Simulation summary

* YbRu<sub>2</sub>Ge<sub>2</sub> (I4/mmm), substitutional silver on the ruthenium site, 1 in 10: DFT (PBEsol) a 4.171 Å, length of lattice vector c 10.06 Å, ⟨d⟩ from the doped site to its 4 NNs 2.543 Å, volume change per atom 0.746 %
* SrRu<sub>2</sub>Ge<sub>2</sub> (001) (Fddd), 9.7 Å film: r²SCAN+SOC workfunction 3.28 eV
* CaMg6Zn6 (P6/mmm): HSE06 hybrid DFT density of states within about 0.4 eV of the Fermi energy 0.260 states/eV per atom
* ScInCrWO<sub>8</sub> (P3m1): HSE06+BSE lowest direct exciton binding energy 1.701 eV, photon energy of the first optically allowed exciton resonance 2.377 eV, onset energy of strong light absorption (abs. coeff. 10/μm) 2.354 eV
* TlCr5Se8 (P-1), Ti substituting for Cr (site 1 of 3), 1 in 10: DFT (PBEsol) M<sub>tot</sub> per cell 26 Bohr magnetons, maximum atom-resolved spin moment 2.850 Bohr magnetons
* ZrNbNiSi<sub>2</sub> (C2/m): r²SCAN-L calculated bandgap 0.00 eV
* La<sub>2</sub>Pd<sub>4</sub>AgSb<sub>3</sub> (C222), substitutional tin on the antimony site (5-fold site), 1 in 9: r2SCAN meta-GGA density of states within about 0.4 eV of the Fermi energy 0.411 states/eV per atom
* Ga<sub>4</sub>P<sub>3</sub>As (P222<sub>1</sub>), neutral missing phosphorus atom (site 1 of 3), 32-atom cell, from the pure elements: DFT-LDA (remark: doubtful: it includes the strain energy of another functional's geometry) ΔE<sub>f</sub> 3.51 eV
* SrPd<sub>4</sub>In<sub>6</sub> (I-42m), substitutional zinc on the palladium site, 1 in 12: r²SCAN+SOC density of states within about 0.4 eV of the Fermi energy 0.382 states/eV per atom
* Mg<sub>2</sub>VNi<sub>9</sub> (P4/mmm), substitutional tantalum on the vanadium site, 1 in 4: r2SCAN meta-GGA M<sub>tot</sub> per cell 9.192 Bohr magnetons, maximum atom-resolved spin moment 0.568 Bohr magnetons
* CdHg3Te4 (I-42m), neutral Hg vacancy (site 1 of 2), 32-atom cell, from the pure elements: HSE06 hybrid DFT (remark: doubtful: it includes the strain energy of another functional's geometry) ΔE<sub>f</sub> 2.41 eV
* LaNiCuSi<sub>2</sub> (100) (P4/nmm), 8.2 Å film: optPBE-vdW (remark: doubtful: it includes the strain energy of another functional's geometry) E<sub>surf</sub> 1.49 J/m2
* Cu8Pt3 (C2/m): PET-OMat-S (machine-learned potential) B<sub>0</sub> 170 GPa
* Al<sub>3</sub>PAs<sub>2</sub> (C2), neutral missing aluminum atom (site 3 of 3), 48-atom cell, from the pure elements: r2SCAN meta-GGA (remark: doubtful) ΔE<sub>f</sub> 4.98 eV
* K<sub>2</sub>CuVSe<sub>4</sub> (100) (Fddd), 4.2 Å film: r2SCAN meta-GGA calculated bandgap 0.27 eV
* BaYb2NiO5 (Immm), (100) surface, 3.7 Å film: optPBE-vdW (remark: 4f levels left out) electron affinity (EA) 3.04 eV
* IrCo<sub>5</sub> (010) (Cm), 5.1 Å film: HSE06 hybrid DFT density of states within about 0.2 eV of the Fermi energy 0.220 states/eV per atom, spin polarisation of the electronic states near the Fermi level 25.94 %, maximum atom-resolved spin moment 2.230 Bohr magnetons
* MgZnHg4Se6 (Cm): r2SCAN meta-GGA mixing energy relative to MgHg<sub>2</sub>Se<sub>3</sub> and ZnHg<sub>2</sub>Se<sub>3</sub> in the Imm2 structure 1.020 meV/atom
* Sr<sub>2</sub>Cu<sub>4</sub>Ga<sub>3</sub>Sn (P-4m2), substitutional palladium on the copper site (site 3 of 3), 12.5% Pd: HSE06 hybrid DFT density of states within about 0.4 eV of the Fermi energy 0.384 states/eV per atom
* NaRhS<sub>2</sub> (11-20) (P-3m1), 10.8 Å film: SevenNet-l3i5 (machine-learned potential) E<sub>surf</sub> 0.71 J/m2
* YNiCuZn (R3m): DFT-LDA density of states within about 0.2 eV of the Fermi energy 0.573 states/eV per atom, average band velocity magnitude at E<sub>F</sub> 5.149 10⁵ m/s
* SrTiF6 (R-3m), (11-20) surface, 3.6 Å film: DFT (PBEsol) E<sub>surf</sub> 0.18 J/m2
* Ag<sub>6</sub>Zn<sub>6</sub>Sn (C2/m), neutral missing zinc atom (site 2 of 3), 26-atom cell, from the pure elements: r2SCAN meta-GGA ΔE<sub>f</sub> 0.64 eV
* rubidium silanide (100) (P2<sub>1</sub>/m), 13.8 Å film: HSE06 hybrid DFT calculated bandgap 3.29 eV
* Ga<sub>2</sub>AlPAs<sub>2</sub> (Imm2): DFT (PBEsol) electron band mass 0.09 m_e
* Mg<sub>4</sub>MnSTe<sub>4</sub> (100) (I-4), 4.9 Å film: HSE06 hybrid DFT magnetization M 0.50 Bohr magnetons per atom
* Ga<sub>7</sub>PAs<sub>4</sub>Sb<sub>2</sub> (C2), neutral missing antimony atom (site 1 of 2), 28-atom cell, from the pure elements: DFT (PBEsol) ΔE<sub>f</sub> 2.38 eV
* V<sub>7</sub>Sn (100) (I4/mmm), 10.6 Å film: HSE06 hybrid DFT density of states within about 0.2 eV of the Fermi energy 0.781 states/eV per atom
* MgYAu<sub>2</sub> (10-10) (P6<sub>3</sub>/mmc), 8.0 Å film: r2SCAN meta-GGA E<sub>surf</sub> 1.43 J/m2
* Ba<sub>2</sub>Sr<sub>4</sub>N<sub>3</sub>H<sub>3</sub> (C2/m): HSE06 hybrid DFT average volume per atom 20.7 Å³ per atom
* Zr<sub>4</sub>IrPt<sub>7</sub>Ag<sub>4</sub> (C2), far pair: HSE06 hybrid DFT (remark: doubtful: it includes the strain energy of another functional's geometry) pair association energy (negative favors association) 0.048 eV
* In<sub>2</sub>Ga<sub>2</sub>STe<sub>3</sub> (11-20) (R3m), 4.1 Å film: DFT (PBEsol) avg. NN distance r<sub>NN</sub> 2.696 Å, slab thickness between the outermost nuclei 2.907 Å, closest atom–atom distance 2.506 Å